First-principles data

Compound; Symmetry; Theory; Volume [Å^3/atom]
V3FeCo4; I4/mmm; PBEsol; 10.9